Within HSE06, an AuInSe3Sn(010) slab in Cmcm, no. 63 (13.9-Å-thick slab) is found to have an ionization potential of 5.35 eV.
A Hf substitutional on Bi in BiLiSe4Sn2 in P2/m, no. 10 (substitution level 1/4) was studied in HSE06, where its substitution energy equals -2.48 eV.
Within r²SCAN, a P substitutional on O (site 4 of 4) in InLiO8W2 in C2/c, no. 15 (substitution level 1/32) is found to have a net spin moment of the cell of 1 μB and a largest spin moment on one atom of 0.443 μB.
Within r2SCAN-L, a MgSc2Zn(110) slab in P4mm, no. 99 (8.9-Å-thick slab) (remark: doubtful: it includes the strain energy of another functional's geometry) is found to have a surface energy of 1.06 J/m².
Within HSE06, As2Te2TiZr in Imm2, no. 44 is found to have a density of states within about 0.4 eV of the Fermi level of 0.149 states/eV per atom.
Within TASK, a S4ScY4(100) slab in I4/m, no. 87 (8.4-Å-thick slab) is found to have a work function of 1.55 eV.
AlAs3B3P in Pm, no. 6 was studied in r²SCAN (remark: doubtful: the gap is so narrow that the bands may be crossed or inverted), where its calculated band gap equals 0.06 eV.
an Ag2CaS4Sn(100) slab in I-42m, no. 121 (9.2-Å-thick slab) was studied in HSE06, where its ionization potential equals 6.27 eV.
Within OFR2, a neutral Cu interstitial in ScIn2S4 in Imma (28-atom cell, from the pure elements) (remark: doubtful: it includes the strain energy of another functional's geometry) is found to have a defect formation energy of 0.16 eV.
Within HSE06, Br6Cs2IrLi in P-3m1, no. 164 is found to have an energy of formation of -1.40 eV per atom.
Within GFN1-xTB (tight binding), AlGa4NP4 in P1, no. 1 is found to have a longitudinal speed of sound in a polycrystal of 5.851 km/s, a transverse speed of sound in a polycrystal of 3.316 km/s and an elastic Debye temperature of 403.7 K.
Within LDA, a freestanding sheet of AsSn in R3m, no. 160 (1 layer thick) is found to have an energy of formation of 0.06 eV per atom.